Computed values

* ordered GaTe0.5Se0.5 in P-6m2, at 4 GPa: r2SCAN+D3(BJ) atomic volume 25 Å³/atom